orthorhombic (Pca2_1) Hf0.5Zr0.5O2(001) ferroelectric capacitor with O-terminated IrO2(100) electrodes at zero bias, 10 cation planes thick, ordered alloy, rutile IrO2 strained to fit the film, abrupt single-domain model, polarization counted from cubic fluorite by r2SCAN+rVV10 (remark: not checked against measurements) → min. principal electrode strain for lattice matching to the film (tensile > 0) -4.7 %, upper principal value of the electrode's lattice-mismatch strain when fitted to the film (positive if stretched) -2.9 %
short-circuited TiB2(0001)/Ga0.67Sc0.33N(0001)/TiB2(0001) capacitor with a wurtzite film and Ti-terminated electrodes, t = 8 cation planes, ordered alloy with the scarcer cation in zigzag chains, TiB2 (AlB2 structure) with in-plane lattice set to the film's, uniformly polarized by r2SCAN+rVV10 (remark: not checked against measurements) → min. principal electrode strain for lattice matching to the film (tensile > 0) -5.3 %, upper principal value of the electrode's lattice-mismatch strain when fitted to the film (positive if stretched) -5.3 %
a shorted capacitor of wurtzite Zn0.67Mg0.33O (0001) between Mo-ended MoN(0001) electrodes, 8 cation planes thick, ordered alloy with zigzag chains of the rarer cation, NiAs-type MoN strained to fit the film, single domain by r2SCAN+rVV10 (remark: not checked against measurements) → min. principal electrode strain for lattice matching to the film (tensile > 0) -1.7 %, upper principal value of the electrode's lattice-mismatch strain when fitted to the film (positive if stretched) -1.7 %
metal-ferroelectric-metal stack of (001)-oriented P4mm BaTiO3 and V(001) electrodes at zero bias, 17 cation planes thick, ending in BaO, bcc V strained to fit the film, started as one domain by r2SCAN+rVV10 (remark: not checked against measurements) → min. principal electrode strain for lattice matching to the film (tensile > 0) -5.9 %, upper principal value of the electrode's lattice-mismatch strain when fitted to the film (positive if stretched) -5.9 %